Computed values

cubic niobium metal (Nb) in Im-3m, point defect F_i, energetically preferred site, F with 6 neighboring Nb by r²SCAN -> F vibrational energy ħω (lowest of three modes, frozen host lattice) 25 meV, ħω_2 of F in the frozen host (ω1 ≤ ω2 ≤ ω3) 25 meV, highest vibrational mode energy ħω of F (host atoms fixed) 65 meV
tetragonal ruthenium oxide (RuO2) in P42/mnm, point defect F_i, another low-energy site, F coordinated by 1 Ru and 6 O, 1.47 Å from the closest ideal O lattice site by r²SCAN (remark: run without spin, though r2SCAN would give the crystal moments) -> F vibrational energy ħω (lowest of three modes, frozen host lattice) 32 meV, ħω_2 of F in the frozen host (ω1 ≤ ω2 ≤ ω3) 50 meV, highest vibrational mode energy ħω of F (host atoms fixed) 74 meV
hexagonal titanium aluminum carbide Ti2AlC in P63/mmc, point defect F_i, energetically preferred site, F with 3 Al and 2 Ti neighbors by r²SCAN -> F vibrational energy ħω (lowest of three modes, frozen host lattice) 21 meV, ħω_2 of F in the frozen host (ω1 ≤ ω2 ≤ ω3) 21 meV, highest vibrational mode energy ħω of F (host atoms fixed) 35 meV
orthorhombic molybdenum mononitride (MoN) in Pnma, point defect F_i, minimum-energy F site, neighbors: 3 Mo and 4 N, with N dislodged from host lattice sites by r²SCAN -> F vibrational energy ħω (lowest of three modes, frozen host lattice) 57 meV, ħω_2 of F in the frozen host (ω1 ≤ ω2 ≤ ω3) 62 meV, highest vibrational mode energy ħω of F (host atoms fixed) 64 meV